DFT-r2SCAN predicts that Cd5OTe4 (I-4m2) (-1.2% uniaxial strain along [001]) has a directionally averaged hole effective mass (harmonic mean) of 0.784 m_0, an E_strained − E_unstrained of 0.377 meV per atom and a uniaxial stress (+ tensile, − compressive) of -0.317 GPa.
optB88-vdW predicts that LuSiO (R-3m) has a directionally averaged hole effective mass (harmonic mean) of 0.601 m_0.
DFT (LDA) gives Al3 Ga3 S6 Se2 Te1 (Cm) ((001) biaxial strain, ε = +3%) a directionally averaged hole effective mass (harmonic mean) of 0.830 m_0.
HSE06+D3 gives C2H9N4O4P (Cc) (at a pressure of 1 GPa) (remark: doubtful) a directionally averaged hole effective mass (harmonic mean) of 4.576 m_0.
DFT (LDA) gives Bi1 Cs1 Te2 (R3m) (remark: doubtful) a directionally averaged hole effective mass (harmonic mean) of 1.620 m_0.
HSE06+D3(BJ) gives C30H36Br2N2O4 (P-1) (at 1.5 GPa) (remark: doubtful) a directionally averaged hole effective mass (harmonic mean) of 2.078 m_0.
WC gives Bi1 In1 S3 (R3m) a directionally averaged hole effective mass (harmonic mean) of 0.811 m_0.
DFT (LDA) predicts that Hf2Sn3S4Se6 (P3m1) (-0.75% biaxial strain in the (0001) plane) (remark: doubtful: the gap is so narrow that the bands may be inverted) has a directionally averaged hole effective mass (harmonic mean) of 0.258 m_0.
EV93 gives Al4 Ba1 Ca1 Se4 Te4 (C222) (under uniaxial strain of +1.5% in the [010] direction, other dimensions fixed) a directionally averaged hole effective mass (harmonic mean) of 0.691 m_0.
r2SCAN+D3(BJ) gives C7H5NS5 (P-1) (under uniaxial strain of -1.5% in the [100] direction, other dimensions fixed) a directionally averaged hole effective mass (harmonic mean) of 1.659 m_0, an E_strained − E_unstrained of 0.603 meV per atom and a uniaxial stress (+ tensile, − compressive) of -0.902 GPa.
r2SCAN+rVV10 gives Fr2 H4 Ni1 (I4/mmm) (in the unit cell of Fr2PtH4) (remark: doubtful) a directionally averaged hole effective mass (harmonic mean) of 7.361 m_0.
MVS gives titanite-type CaGe2O5 (C2/c) a directionally averaged hole effective mass (harmonic mean) of 2.677 m_0.
r2SCAN+rVV10 predicts that C1 Mg1 N2 (R-3m) (ε_[0001] = -2%, uniaxial) has a directionally averaged hole effective mass (harmonic mean) of 1.134 m_0, an E_strained − E_unstrained of 5.227 meV per atom and a uniaxial stress (+ tensile, − compressive) of -7.549 GPa.
DFT-r2SCAN predicts that Be1 Cd3 S10 Zn6 (Pm) has a directionally averaged hole effective mass (harmonic mean) of 0.638 m_0.
r2SCAN+D3(BJ) gives InGa5Te3Se3 (Cm) a directionally averaged hole effective mass (harmonic mean) of 0.420 m_0.
MVS gives Al1 As1 Cd1 Te1 (R3m) a directionally averaged hole effective mass (harmonic mean) of 0.345 m_0.
DFT-PBEsol gives Cd3 S1 Se6 Zn4 (Cm) (ε_[010] = +1.5%, uniaxial) a directionally averaged hole effective mass (harmonic mean) of 0.219 m_0, an E_strained − E_unstrained of 0.935 meV per atom and a uniaxial stress (+ tensile, − compressive) of 0.901 GPa.
DFT-PBEsol gives Mg1 Se2 Te4 Zn5 (P3m1) ((0001) biaxial strain, ε = +1.2%) a directionally averaged hole effective mass (harmonic mean) of 0.280 m_0, an E_strained − E_unstrained of 2.185 meV per atom and a mean in-plane stress σ_∥ (positive = tensile) of 1.146 GPa.
DFT-PBEsol gives Föppl-structure LiO ((10-10) biaxial strain, ε = -1.5%) (remark: doubtful) a directionally averaged hole effective mass (harmonic mean) of 2.154 m_0.
DFT-r2SCAN predicts that Sc2 Se2 Te1 (R3m) has a directionally averaged hole effective mass (harmonic mean) of 0.486 m_0.
mBJ predicts that Al2 Be8 Co1 Ir1 (P-4m2) (at a pressure of 6 GPa) has a directionally averaged hole effective mass (harmonic mean) of 0.300 m_0 and a median optical excitation energy of 2.883 eV.
BEEF-vdW predicts that Cd1 Pb2 Sn1 Te4 (R-3m) has a directionally averaged hole effective mass (harmonic mean) of 0.315 m_0.
BEEF-vdW predicts that Bi1 Br6 Cs2 K1 (Fm-3m) (remark: doubtful) has a directionally averaged hole effective mass (harmonic mean) of 2.542 m_0.
HLE17 predicts that H3 Y1 (Pmmn) has a directionally averaged hole effective mass (harmonic mean) of 0.632 m_0.
rev-vdW-DF2 predicts that S (P3221) ((11-20) biaxial strain, ε = +4.5%) (remark: doubtful: it relaxed to a cell whose proportions differ from the given one's by over 8%) has a directionally averaged hole effective mass (harmonic mean) of 1.340 m_0, an E_strained − E_unstrained of 20.50 meV per atom and a mean in-plane stress σ_∥ (positive = tensile) of 2.911 GPa.
r2SCAN+D4 predicts that C6H10O6 (C2) (at a pressure of 6 GPa) has a directionally averaged hole effective mass (harmonic mean) of 1.881 m_0.
DFT (LDA) gives NaAgC2N2 (R-3m) a directionally averaged hole effective mass (harmonic mean) of 1.865 m_0.
r2SCAN+D3(BJ) predicts that C20H16 (P-1) (remark: doubtful: the cell isn't fully relaxed) has a directionally averaged hole effective mass (harmonic mean) of 2.975 m_0.
DFT (LDA) predicts that O3-NaCoO2 (R-3m) has a directionally averaged hole effective mass (harmonic mean) of 4.263 m_0.
DFT-r2SCAN gives Ge1 O8 Sn3 (C222) (remark: doubtful) a directionally averaged hole effective mass (harmonic mean) of 2.933 m_0.
DFT-r2SCAN predicts that Cu4 Hf2 S1 Te5 (Cm) has a directionally averaged hole effective mass (harmonic mean) of 0.300 m_0.
r2SCAN+rVV10 predicts that Cd1 Pb3 S1 Se3 (Imm2) (ε_[100] = +1%, uniaxial) has a directionally averaged hole effective mass (harmonic mean) of 0.239 m_0, an E_strained − E_unstrained of 0.535 meV per atom and a uniaxial stress (+ tensile, − compressive) of 0.645 GPa.